- Ta2Mo2SSe7 [No. 6], I_Se (site 4 of 7), 1-in-14 replacement: optB88-vdW (remark: doubtful: it includes the strain energy of another functional's geometry) substitutional energy 0.05 eV
- Nb2V2C3 [No. 160], N_C (site 1 of 3), 1-in-12 replacement: r2SCAN-L (remark: doubtful: it includes the strain energy of another functional's geometry) substitutional energy -1.18 eV
- Li4SSe [P4/mmm], Cl substituting for S, 1 in 4: SevenNet-0 (machine-learned potential) substitutional energy -0.10 eV
- Gd2Ni12As7 [No. 174], La_Gd (18-fold site), 1-in-4 replacement: PBEsol substitutional energy 0.25 eV
- YCuSi [No. 129], In_Si, 1-in-8 replacement: PBEsol substitutional energy 1.16 eV
- Ag3PSe4 [No. 31], Au_P, 1-in-4 replacement: HSE06 substitutional energy 2.90 eV
- Ca2Ag4Al5 [No. 69], Cd_Al (site 3 of 3), 1-in-15 replacement: r2SCAN+rVV10 substitutional energy 0.13 eV
- Sc2ZnO4 [No. 160], S_O (site 2 of 4), 1-in-16 replacement: LDA (remark: doubtful: it includes the strain energy of another functional's geometry) substitutional energy 3.99 eV